Calculated properties

Crystal & Symmetry & System & Theory & Remark & Result \\
\hline
H-terminated Si(100)-(2×1) (one H per dimer atom) & - & C atom (in C6H18N3V; bonded to 3 H and N; one of 6 alike) of the adsorbed product of the step Si-H* + V(NMe2)4 → Si-V(NMe2)3* + HNMe2, coverage 0.85 per nm² & r2SCAN ΔSCF on r2SCAN+rVV10 geometries & not checked against measurements; the product may have lower forms & core-level C 1s binding-energy shift (relative to C bonded to 4 H in gaseous CH4) -0.23 eV; initial-state part of the C 1s shift (relative to C bonded to 4 H in gaseous CH4) 1.87 eV; final-state (screening) part of the C 1s shift (relative to C bonded to 4 H in gaseous CH4) -2.10 eV \\
pristine wurtzite ZnO(10-10) & - & C atom (in C9H24HfN3; bonded to 3 H and N; one of 3 alike) of the adsorbed product of the step Hf(NEtMe)4 → Hf(NEtMe)3* + NEtMe*, coverage 0.75 per nm² & r2SCAN ΔSCF on r2SCAN+rVV10 geometries & not checked against measurements; the product may have lower forms & core-level C 1s binding-energy shift (relative to C bonded to 3 H and N in gaseous Hf(NEtMe)4, a mean over 4 such atoms) -0.02 eV; initial-state part of the C 1s shift (relative to C bonded to 3 H and N in gaseous Hf(NEtMe)4, a mean over 4 such atoms) 1.12 eV; final-state (screening) part of the C 1s shift (relative to C bonded to 3 H and N in gaseous Hf(NEtMe)4, a mean over 4 such atoms) -1.14 eV \\
hydroxylated (-111) face of monoclinic-phase HfO₂ bearing 2.3 terminal and 2.3 bridging OH groups per square nanometer & - & C atom (in C3H7AlO; bonded to H, O and 2 C) of the adsorbed product of the step O-H* + O-AlMe(OiPr)* → (O)2Al(OiPr)* + CH4 (earlier: AlMe2(OiPr) monomer binds at O-H and loses Me as CH4), coverage 0.76 per nm² & HSE06 ΔSCF on r2SCAN+rVV10 geometries & not checked against measurements; the product may have lower forms & core-level C 1s binding-energy shift (relative to C bonded to H, O and 2 C in gaseous AlMe2(OiPr)) -0.39 eV \\
dried non-crystalline SiO₂ with strained, surface-exposed Si and free OH at an areal density of 1.4 nm⁻² & - & C atom (bonded to 2 H, C and Si) of intact adsorbed (3-aminopropyl)triethoxysilane, coverage 0.69 per nm² & r2SCAN ΔSCF on r2SCAN+rVV10 geometries & not checked against measurements; one small patch, and a learned potential made the glass; the surface is metastable, as it has a lower form & core-level C 1s binding-energy shift (relative to C bonded to 2 H, C and Si in gaseous APTES) 0.73 eV; initial-state part of the C 1s shift (relative to C bonded to 2 H, C and Si in gaseous APTES) 1.44 eV; final-state (screening) part of the C 1s shift (relative to C bonded to 2 H, C and Si in gaseous APTES) -0.71 eV \\
4H-SiC & P6₃mc, No. 186 & Al_Si-O_C, 4H polytype, charge +1, on the Si site with 4 C at 1.88 to 1.89 Å and the C site with 4 Si at 1.88 to 1.90 Å, atom: C with 3 Si at 1.84 to 1.87 Å and 1 Al at 1.94 Å, 1.9 Å from the defect & r2SCAN ΔSCF & such values missed their lab check & core-level C 1s binding-energy shift (relative to the same site in the perfect crystal) -0.19 eV; core-level C 1s binding-energy shift (relative to the mean over C's sites in the perfect crystal) -0.21 eV; initial-state part of the C 1s shift (relative to the same site in the perfect crystal) -0.22 eV; final-state (screening) part of the C 1s shift (relative to the same site in the perfect crystal) 0.03 eV \\
hydroxylated α-Al₂O₃(0001) (15.3 bridging OH/nm²) & - & C atom (in CH3Ga; bonded to 3 H and Ga) of the adsorbed product of the step O-H* + O-GaMe2* → (O)2GaMe* + CH4 (earlier: GaMe3 binds at O-H and loses Me as CH4), coverage 0.73 per nm² & PBEsol ΔSCF on r2SCAN+rVV10 geometries & not checked against measurements; the product may have lower forms & core-level C 1s binding-energy shift (relative to C bonded to 3 H and Ga in gaseous GaMe3) -1.12 eV \\
bare Ru(0001) surface & - & C atom (bonded to O and Co, and to 3 Ru of the surface) of intact adsorbed Co(CO)3(NO), coverage 0.99 per nm² & PBEsol ΔSCF on r2SCAN+rVV10 geometries & not checked against measurements; partly dissociated, with a bond stretched by over 18% & core-level C 1s binding-energy shift (relative to C bonded to O and Co in gaseous Co(CO)3(NO), after adding the adsorbate-free surface's work function) -3.04 eV \\
amorphous Si3N4 with 4.3 NH2 and 4.3 NH per nm² & - & C atom (in a molecule with no bond to the surface; bonded to H, O and 2 C) of intact adsorbed iPrOH, coverage 0.86 per nm² & HSE06 ΔSCF on r2SCAN+rVV10 geometries & not checked against measurements; one small patch, and a learned potential made the glass; the surface is metastable, as it has a lower form & core-level C 1s binding-energy shift (relative to C bonded to H, O and 2 C in gaseous iPrOH) -1.47 eV \\
hydroxylated (-111) surface of monoclinic ZrO₂ with 4.5 bridging OH groups per nm² & - & C atom (in C11H19O2; bonded to 4 C; one of 2 alike) of reacted 2,2,6,6-tetramethyl-3,5-heptanedione (enol) (split into C11H19O2 (on Zr) and H (on O)), coverage 0.56 per nm² & HSE06 ΔSCF on r2SCAN+rVV10 geometries & not checked against measurements; other products may be lower & core-level C 1s binding-energy shift (relative to C bonded to 4 C in gaseous Hthd, a mean over 2 such atoms) -0.70 eV \\
bare Co(0001) & - & C atom (bonded to 3 H, and to 2 Co of the surface) of intact adsorbed AlMe2Cl, coverage 1.19 per nm² & RPBE ΔSCF on r2SCAN+rVV10 geometries & not checked against measurements; partly dissociated, with a bond stretched by over 18%; at best metastable, as a reacted form is lower & core-level C 1s binding-energy shift (relative to C bonded to 3 H and Al in gaseous AlMe2Cl, after adding the adsorbate-free surface's work function) -1.05 eV \\
4H-SiC(11-20)/SiO₂ interface structure & - & C atom (bonded to 4 Si at 1.85 to 1.94 Å; 2.9 Å from the defect's centre; 0.7 Å into the 4H-SiC from the interface) at an O vacancy (charge 0; 2.2 Å into the amorphous SiO2 from the interface) in a stack & r2SCAN ΔSCF on HSE06 geometries & atoms' shifts narrowly missed their lab check; one small model of the interface & core-level C 1s binding-energy shift (relative to the mean line inside the 4H-SiC without the defect) 0.14 eV \\
hydroxylated hexagonal La2O3(0001), with 10.0 OH per nm² & - & C atom (in C12H29N3Ta; bonded to 3 H and C; one of 7 alike) of the adsorbed product of the step O-H* + Ta(NtBu)(NEt2)3 → O-Ta(NtBu)(NEt2)2* + HNEt2, coverage 0.83 per nm² & HSE06 ΔSCF on r2SCAN+rVV10 geometries & not checked against measurements; one of several forms of this termination; the surface is metastable, as it has a lower form; the product may have lower forms; a little less sure, as it converged slowly & core-level C 1s binding-energy shift (relative to C bonded to 3 H and C in gaseous Ta(NtBu)(NEt2)3, C-C 1.53 Å) -1.36 eV \\
clean AlN(10-10) & - & C atom (in C4H12N2Sn; bonded to 3 H and N; C-N 1.47 Å; one of 2 alike) of reacted Sn(NMe2)4 (split into C4H12N2Sn (on Al and N), C2H6N (on Al and N) and C2H6N (on Al)), coverage 0.59 per nm² & PBEsol ΔSCF on r2SCAN+rVV10 geometries & not checked against measurements; other products may be lower & core-level C 1s binding-energy shift (relative to C bonded to 3 H and N in gaseous Sn(NMe2)4) -0.66 eV \\
bare Cu(111) surface & - & C atom (bonded to O and Co, and to Cu of the surface; one of 2 alike) of intact adsorbed Co(CO)3(NO), coverage 1.14 per nm² & RPBE ΔSCF on r2SCAN+rVV10 geometries & not checked against measurements & core-level C 1s binding-energy shift (relative to C bonded to O and Co in gaseous Co(CO)3(NO), after adding the adsorbate-free surface's work function) -2.95 eV \\
clean InP(110) & - & C atom (in C2H6N; bonded to 3 H and N; one of 2 alike) of the adsorbed product of the step Ti(NMe2)4 → Ti(NMe2)3* + NMe2*, coverage 0.68 per nm² & PBEsol ΔSCF on r2SCAN+rVV10 geometries & not checked against measurements; the product may have lower forms & core-level C 1s binding-energy shift (relative to C bonded to 3 H and N in gaseous Ti(NMe2)4, a mean over 8 such atoms) -1.11 eV \\
bare Mo(110) surface & - & C atom (bonded to 2 H, N and C; one of 2 alike) of intact adsorbed HNEt2, coverage 0.89 per nm² & PBEsol ΔSCF on r2SCAN+rVV10 geometries & not checked against measurements & core-level C 1s binding-energy shift (relative to C bonded to 2 H, N and C in gaseous HNEt2, after adding the adsorbate-free surface's work function) -0.61 eV \\
clean MgO(100) & - & C atom (in C5HF6O2; bonded to H and 2 C) of reacted hexafluoroacetylacetone (enol) (split into C5HF6O2 (on Mg) and H (on O)), coverage 0.71 per nm² & r2SCAN ΔSCF on r2SCAN+rVV10 geometries & not checked against measurements; other products may be lower; less sure, as electrons probably drifted into a level that the hole pulls down & core-level C 1s binding-energy shift (relative to C bonded to H and 2 C in gaseous Hhfac) -2.30 eV; final-state (screening) part of the C 1s shift (relative to C bonded to H and 2 C in gaseous Hhfac) -1.19 eV \\
bare Al(111) & - & C atom (in C3H9Pt; bonded to 3 H and Pt; C-Pt 2.13 Å; one of 2 alike) of reacted Pt(MeCp)Me3 (split into C3H9Pt (on Al) and C6H7 (on Al)), coverage 0.91 per nm² & r2SCAN ΔSCF on r2SCAN+rVV10 geometries & not checked against measurements; other products may be lower & core-level C 1s binding-energy shift (relative to C bonded to 3 H and Pt in gaseous Pt(MeCp)Me3, after adding the adsorbate-free surface's work function) -1.76 eV; initial-state part of the C 1s shift (relative to C bonded to 3 H and Pt in gaseous Pt(MeCp)Me3, after adding the adsorbate-free surface's work function) 0.50 eV; final-state (screening) part of the C 1s shift (relative to C bonded to 3 H and Pt in gaseous Pt(MeCp)Me3, after adding the adsorbate-free surface's work function) -2.26 eV \\
a-InGaZnO₄ functionalized with OH at 6.9 groups/nm² & - & C atom (in C2H7O3Sn; bonded to 3 H and O; one of 2 alike) of the adsorbed product of the step O-Sn(OMe)3* + H2O → O-Sn(OH)(OMe)2* + MeOH (earlier: Sn(OMe)4 monomer binds at O-H and loses OMe as MeOH), coverage 0.86 per nm² & HSE06 ΔSCF on r2SCAN+rVV10 geometries & not checked against measurements; one small patch, and a learned potential made the glass; the surface is metastable, as it has a lower form; the product may have lower forms & core-level C 1s binding-energy shift (relative to C bonded to 3 H and O in gaseous Sn(OMe)4) -1.06 eV \\
bare Rh(111) surface & - & C atom (in CH3; bonded to 3 H, and to 3 Rh of the surface) of the adsorbed product of the step NMe2* → NMe* + CH3* (earlier: NMe2 is adsorbed alone), coverage 1.01 per nm² & RPBE ΔSCF on r2SCAN+rVV10 geometries & not checked against measurements; the product may have lower forms & core-level C 1s binding-energy shift (relative to C bonded to 3 H and N in gaseous HNMe2, after adding the adsorbate-free surface's work function) -2.27 eV \\
clean Ge(100)-p(2×2) with buckled dimers & - & C atom (bonded to 3 H and C; one of 4 alike) of intact adsorbed SiH3(NiPr2), coverage 0.78 per nm² & PBEsol ΔSCF on r2SCAN+rVV10 geometries & not checked against measurements & core-level C 1s binding-energy shift (relative to C bonded to 3 H and C in gaseous SiH3(NiPr2)) -0.27 eV \\
Ir(111), with a quarter layer of O in fcc hollows (2×2) & - & C atom (bonded to 3 H and Si; one of 2 alike) of intact adsorbed SiMe2Cl2, coverage 0.98 per nm² & r2SCAN ΔSCF on r2SCAN+rVV10 geometries & not checked against measurements; at best metastable, as a reacted form is lower & core-level C 1s binding-energy shift (relative to C bonded to 3 H and Si in gaseous SiMe2Cl2, after adding the adsorbate-free surface's work function) -0.76 eV; initial-state part of the C 1s shift (relative to C bonded to 3 H and Si in gaseous SiMe2Cl2, after adding the adsorbate-free surface's work function) 0.77 eV; final-state (screening) part of the C 1s shift (relative to C bonded to 3 H and Si in gaseous SiMe2Cl2, after adding the adsorbate-free surface's work function) -1.53 eV \\
bare rutile SnO2(110) & - & C atom (in C2H3O2; bonded to 2 O and C) of reacted acetic acid (split into C2H3O2 (on Sn) and H (on O)), coverage 0.78 per nm² & PBEsol ΔSCF on r2SCAN+rVV10 geometries & not checked against measurements; other products may be lower; less sure, as electrons probably drifted into a level that the hole pulls down & core-level C 1s binding-energy shift (relative to C bonded to 2 O and C in gaseous AcOH) -0.22 eV \\
p(2×1)-O/W(110) (0.5 ML, threefold hollow) & - & C atom (in C6H14N; bonded to H, N and 2 C; C-N 1.51 Å, C-C 1.53 Å) of the adsorbed product of the step SiH3(NiPr2) → SiH3* + NiPr2*, coverage 0.88 per nm² & PBEsol ΔSCF on r2SCAN+rVV10 geometries & not checked against measurements; the product may have lower forms & core-level C 1s binding-energy shift (relative to C bonded to H, N and 2 C in gaseous SiH3(NiPr2), after adding the adsorbate-free surface's work function) -1.25 eV \\